Calculated properties

* reaction Rh(MeCp)(chd)* → Rh(chd)* + (MeCp)* on Rh(211), chd: 1,3-cyclohexadiene: harmonic transition-state theory on r²SCAN+rVV10//rev-vdW-DF2 (remark: the same calculation in rev-vdW-DF2 missed its lab check on barriers; an adsorbate's ring lies on the surface, and has nearly left its metal; no saddle, as the path falls straight to the products; the slab's lower magnetic state isn't used) log10(k1/s⁻¹), forward step, T = 200 °C 12.1, log10(k1/s⁻¹), forward step, T = 300 °C 12.3, log10(k1/s⁻¹), forward step, T = 400 °C 12.4
* the reaction AlI3* → AlI2* + I* on Al-terminated Al3Ta(110) precovered with 7.2 Br per nm², 1.4 nm² cell: harmonic transition-state theory on RPBE//rev-vdW-DF2 (remark: the surface itself rearranges; the layer rearranges into a lower form than its reference; an adsorbed state may be short-lived; the layer has a lower arrangement that the search missed; counts from the reactant's rearranged layer; may include a further rebuilding of the surface; may be too fast, as any rise to the separated fragments isn't counted) log10(k1/s⁻¹), forward step, T = 200 °C 2.0, log10(k1/s⁻¹), forward step, T = 300 °C 3.8, log10(k1/s⁻¹), forward step, T = 400 °C 5.1
* AlCl2F* → AlClF* + Cl* on the Al-terminated NiAl(100) surface: harmonic transition-state theory on rev-vdW-DF2 (remark: this method missed its lab check on barriers) log10(k1/s⁻¹), forward step, T = 200 °C 10.5, log10(k1/s⁻¹), forward step, T = 300 °C 11.0, log10(k1/s⁻¹), forward step, T = 400 °C 11.3, log₁₀(k_−1/s⁻¹), reverse step, per site with θ = 1 for each reacting adsorbate, T = 300 °C 10.3, common logarithm of the reaction probability per molecule striking the surface from the gas at 300 °C 0.0
* SiICH3* dissociating to CH3* + SiI* on Si/Ti-terminated C54 TiSi2(131) in the a < b < c axis convention: harmonic transition-state theory on RPBE//rev-vdW-DF2 log10(k1/s⁻¹), forward step, T = 200 °C -3.5, log10(k1/s⁻¹), forward step, T = 300 °C -0.7, log10(k1/s⁻¹), forward step, T = 400 °C 1.3, log₁₀(k_−1/s⁻¹), reverse step, per site with θ = 1 for each reacting adsorbate, T = 300 °C -2.2
* the reaction Ru(hfac)2(CO)2* → Ru(CF3C(O)CC(CF3)O)(hfac)(CO)2* + H* on Ru(0001) precovered with 13.2 Al per nm², 1.59 nm² cell, hfac: hexafluoroacetylacetonate: harmonic transition-state theory on RPBE//rev-vdW-DF2 (remark: the surface itself rearranges; an adsorbed state may be short-lived; the barrier may be too high, as the path starts above the reactants' lowest state; the layer rearranges into a higher form than its reference, and a lower one may exist; the search may have missed a lower arrangement of the layer; may be too fast, as any rise to the separated fragments isn't counted) log10(k1/s⁻¹), forward step, T = 200 °C -6.1, log10(k1/s⁻¹), forward step, T = 300 °C -2.8, log10(k1/s⁻¹), forward step, T = 400 °C -0.5
* reaction HCl* + O* → OH* + Cl* on Si-terminated ZrSi2(021) (axes c < a < b): harmonic transition-state theory on optB88-vdW//rev-vdW-DF2 (remark: the same calculation in rev-vdW-DF2 missed its lab check on barriers) log10 of the forward rate constant in s⁻¹ at 200 °C, per site at unit coverages 12.1, log10 of the forward rate constant in s⁻¹ at 300 °C, per site at unit coverages 12.1, log10 of the forward rate constant in s⁻¹ at 400 °C, per site at unit coverages 12.1, log₁₀(k_−1/s⁻¹), reverse step, per site with θ = 1 for each reacting adsorbate, T = 300 °C 2.2
* Hf(NH)F* dissociation into HfF* and NH* on the Hf/N-terminated HfN(100) surface: harmonic transition-state theory on rev-vdW-DF2 (remark: this method missed its lab check on barriers; the saddle has no imaginary mode on a rigid slab) log10(k1/s⁻¹), forward step, T = 200 °C -15.2, log10(k1/s⁻¹), forward step, T = 300 °C -10.3, log10(k1/s⁻¹), forward step, T = 400 °C -6.8, log₁₀(k_−1/s⁻¹), reverse step, per site with θ = 1 for each reacting adsorbate, T = 300 °C 9.4
* Al(CH3CH(CH2)CH3)3Cl* → Al(CH3CH(CH2)CH3)2Cl* + CH3CH(CH2)CH3* on the Al/Ru-terminated RuAl(110) surface: harmonic transition-state theory on optB88-vdW//rev-vdW-DF2 (remark: the same calculation in rev-vdW-DF2 missed its lab check on barriers; a lower path, on which other bonds change too, may exist) log10(k1/s⁻¹), forward step, T = 200 °C 6.3, log10(k1/s⁻¹), forward step, T = 300 °C 7.5, log10(k1/s⁻¹), forward step, T = 400 °C 8.4, log₁₀(k_−1/s⁻¹), reverse step, per site with θ = 1 for each reacting adsorbate, T = 300 °C -2.0
* surface reaction AlHI2* → AlHI* + I* over θ-CuAl2(101) (Al/Cu termination): harmonic transition-state theory on r²SCAN+rVV10//rev-vdW-DF2 (remark: the same calculation in rev-vdW-DF2 missed its lab check on barriers) log10(k1/s⁻¹), forward step, T = 200 °C 12.3, log10(k1/s⁻¹), forward step, T = 300 °C 12.3, log10(k1/s⁻¹), forward step, T = 400 °C 12.3, log₁₀(k_−1/s⁻¹), reverse step, per site with θ = 1 for each reacting adsorbate, T = 300 °C 11.4, common logarithm of the reaction probability per molecule striking the surface from the gas at 300 °C 0.0
* the reaction cyclo[CCCHCHCHCH]* → cyclo[CCCCHCHCH]* + H* on Si-terminated tetragonal WSi2(112) precovered with 14.5 Si per nm², 1.24 nm² cell: harmonic transition-state theory on rev-vdW-DF2 (remark: this method missed its lab check on clean surfaces' barriers; the surface itself rearranges; an adsorbed state may be short-lived; the barrier may be far too high, as the path may not begin at the reactant's lowest pose; the search may have missed a lower arrangement of the layer) log10(k1/s⁻¹), forward step, T = 200 °C -8.7, log10(k1/s⁻¹), forward step, T = 300 °C -5.0, log10(k1/s⁻¹), forward step, T = 400 °C -2.3
* the reaction MoCp2* → Mo(cyclo[CCHCHCHCH])(Cp)* + H* on Si-terminated hexagonal MoSi2(10-11): harmonic transition-state theory on rev-vdW-DF2 (remark: this method missed its lab check on barriers; the surface itself rearranges; a lower path, on which other bonds change too, may exist; a much lower path may exist) log10(k1/s⁻¹), forward step, T = 200 °C -1.1, log10(k1/s⁻¹), forward step, T = 300 °C 1.7, log10(k1/s⁻¹), forward step, T = 400 °C 3.6
* dissociation of adsorbed HCN into CH* and N* on Al-terminated ZrAl3(110) (D0₂₃ structure): harmonic transition-state theory on rev-vdW-DF2 (remark: this method missed its lab check on barriers) log10(k1/s⁻¹), forward step, T = 200 °C 7.2, log10(k1/s⁻¹), forward step, T = 300 °C 8.2, log10(k1/s⁻¹), forward step, T = 400 °C 9.0, log₁₀(k_−1/s⁻¹), reverse step, per site with θ = 1 for each reacting adsorbate, T = 300 °C -0.1, common logarithm of the reaction probability per molecule striking the surface from the gas at 300 °C 0.0
* SiCl2F2* → SiClF2* + Cl* on Si-terminated HfSi(210) (b < c < a): harmonic transition-state theory on r²SCAN+rVV10//rev-vdW-DF2 (remark: the same calculation in rev-vdW-DF2 missed its lab check on barriers; DFT didn't follow the whole path) log10(k1/s⁻¹), forward step, T = 200 °C 8.8, log10(k1/s⁻¹), forward step, T = 300 °C 9.4, log10(k1/s⁻¹), forward step, T = 400 °C 9.8, log₁₀(k_−1/s⁻¹), reverse step, per site with θ = 1 for each reacting adsorbate, T = 300 °C -5.5, common logarithm of the reaction probability per molecule striking the surface from the gas at 300 °C -2.0
* reaction NiCp(NO)* → Ni(Cp)* + NO* on Ni-terminated δ-Ni2Si(100) (axes b < a < c) precovered with 3.8 Cl per nm², 1.05 nm² surface supercell: harmonic transition-state theory on r²SCAN+rVV10//rev-vdW-DF2 (remark: the same calculation in rev-vdW-DF2 missed its lab check on clean surfaces' barriers; the layer rearranges into a higher form than its reference, and a lower one may exist; an adsorbate's ring lies on the surface, and has nearly left its metal; may be too fast, as any rise to the separated fragments isn't counted) log10(k1/s⁻¹), forward step, T = 200 °C 7.0, log10(k1/s⁻¹), forward step, T = 300 °C 8.2, log10(k1/s⁻¹), forward step, T = 400 °C 9.0
* the reaction SiCH2CHCH2* → CH2CHCH2* + Si* on Co/Si-terminated CoSi2(110): harmonic transition-state theory on optB88-vdW//rev-vdW-DF2 (remark: the same calculation in rev-vdW-DF2 missed its lab check on barriers) log10(k1/s⁻¹), forward step, T = 200 °C 4.3, log10(k1/s⁻¹), forward step, T = 300 °C 5.8, log10(k1/s⁻¹), forward step, T = 400 °C 6.8, log₁₀(k_−1/s⁻¹), reverse step, per site with θ = 1 for each reacting adsorbate, T = 300 °C 6.7
* surface step Al(C2H5)3(ads) → Al(C2H5)2(ads) + C2H5(ads) on Al/Sc-terminated Al3Sc(111) with a preadsorbed Cp coverage of 2.5 nm⁻², 2.03 nm² surface supercell: harmonic transition-state theory on RPBE//rev-vdW-DF2 (remark: the surface itself rearranges; may be too fast, as any rise to the separated fragments isn't counted; the reactant is unbound in this method, so this means little) log10(k1/s⁻¹), forward step, T = 200 °C 6.1, log10(k1/s⁻¹), forward step, T = 300 °C 7.2, log10(k1/s⁻¹), forward step, T = 400 °C 7.9
* reaction Mo(N(CH3)2)4* → Mo(N(CH3)2)3* + N(CH3)2* on Mo(110) precovered with 5.7 CH3 per nm², 1.75 nm² surface supercell: harmonic transition-state theory on RPBE//rev-vdW-DF2 (remark: may be too fast, as any rise to the separated fragments isn't counted; the reactant is unbound in this method, so this means little) log10(k1/s⁻¹), forward step, T = 200 °C 5.5, log10(k1/s⁻¹), forward step, T = 300 °C 6.7, log10(k1/s⁻¹), forward step, T = 400 °C 7.6
* decomposition of H2O* to OH* + H* over Ir(111) in the presence of coadsorbed cyclopentadienyl (Cp) at 1.9 nm⁻², 1.61 nm² surface supercell: harmonic transition-state theory on optB88-vdW//rev-vdW-DF2 (remark: the same calculation in rev-vdW-DF2 missed its lab check on clean surfaces' barriers; the layer rearranges into a lower form than its reference; the layer has a lower arrangement that the search missed; counts from the reactant's rearranged layer; the top may be too high, as its layer is in a higher form than the reactant's) log10(k1/s⁻¹), forward step, T = 200 °C 5.4, log10(k1/s⁻¹), forward step, T = 300 °C 6.5, log10(k1/s⁻¹), forward step, T = 400 °C 7.3
* Al(CH3)2* → Al(CH3)* + CH3* on the Al/Cu-terminated η2-CuAl(001) surface, indexed with b < c < a: harmonic transition-state theory on r²SCAN+rVV10//rev-vdW-DF2 (remark: the same calculation in rev-vdW-DF2 missed its lab check on barriers) log10(k1/s⁻¹), forward step, T = 200 °C 8.4, log10(k1/s⁻¹), forward step, T = 300 °C 9.3, log10(k1/s⁻¹), forward step, T = 400 °C 9.9, log₁₀(k_−1/s⁻¹), reverse step, per site with θ = 1 for each reacting adsorbate, T = 300 °C 8.7
* RhCl(CO)* → RhCl* + CO* on Cl-precovered (4.0 nm⁻²) Al/Rh-terminated RhAl(110), 1.01 nm² surface supercell: harmonic transition-state theory on RPBE//rev-vdW-DF2 (remark: the layer rearranges into a higher form than its reference, and a lower one may exist; the barrier may be too high, as the path starts above the reactants' lowest state) log10(k1/s⁻¹), forward step, T = 200 °C 0.9, log10(k1/s⁻¹), forward step, T = 300 °C 3.0, log10(k1/s⁻¹), forward step, T = 400 °C 4.5
* reaction Ni(CH2CHCH2)(Cp)* → Ni(Cp)* + CH2CHCH2* on Ni/Si-terminated NiSi(111) precovered with 2.6 N(CH3)2 per nm², 1.16 nm² surface supercell: harmonic transition-state theory on r²SCAN+rVV10//rev-vdW-DF2 (remark: the same calculation in rev-vdW-DF2 missed its lab check on clean surfaces' barriers; the layer rearranges into a higher form than its reference, and a lower one may exist; the barrier may be too high, as the path starts above the reactants' lowest state; may be too fast, as any rise to the separated fragments isn't counted) log10(k1/s⁻¹), forward step, T = 200 °C 2.7, log10(k1/s⁻¹), forward step, T = 300 °C 4.6, log10(k1/s⁻¹), forward step, T = 400 °C 5.9
* reaction Ni(tmeda)(C2H5)Cl* + H* → Ni(tmeda)Cl* + C2H6* on Al-terminated Ni2Al3(10-11), tmeda: tetramethylethylenediamine: harmonic transition-state theory on r²SCAN+rVV10//rev-vdW-DF2 (remark: the same calculation in rev-vdW-DF2 missed its lab check on barriers; a bond is so stretched that an adsorbate may be little more than its pieces; a pose with a barely broken bond is lower) log10 of the forward rate constant in s⁻¹ at 200 °C, per site at unit coverages -3.9, log10 of the forward rate constant in s⁻¹ at 300 °C, per site at unit coverages -0.8, log10 of the forward rate constant in s⁻¹ at 400 °C, per site at unit coverages 1.4
* step Mo(PF3)* → Mo* + PF3* on the mixed Mo–N-terminated β-Mo2N(001) face: harmonic transition-state theory on rev-vdW-DF2 (remark: this method missed its lab check on barriers; further bonds break past the saddle) log10(k1/s⁻¹), forward step, T = 200 °C 10.3, log10(k1/s⁻¹), forward step, T = 300 °C 10.6, log10(k1/s⁻¹), forward step, T = 400 °C 10.8, log₁₀(k_−1/s⁻¹), reverse step, per site with θ = 1 for each reacting adsorbate, T = 300 °C 12.7
* bond scission of adsorbed Mo(CO)3 that gives Mo(CO)2* and CO* on the Si-terminated (110) surface of Mo5Si3: harmonic transition-state theory on r²SCAN+rVV10//rev-vdW-DF2 (remark: the same calculation in rev-vdW-DF2 missed its lab check on barriers; the saddle has no imaginary mode on a rigid slab; the barrier may be too low, as DFT didn't follow the whole path) log10(k1/s⁻¹), forward step, T = 200 °C -5.4, log10(k1/s⁻¹), forward step, T = 300 °C -2.1, log10(k1/s⁻¹), forward step, T = 400 °C 0.2, log₁₀(k_−1/s⁻¹), reverse step, per site with θ = 1 for each reacting adsorbate, T = 300 °C -3.1